According to PBEsol, Sn3SiO8 (R-3) (+2.4% biaxial strain in the (0001) plane) has a lowest optical phonon frequency at Γ (imaginary shown as negative) of 93.98 1/cm.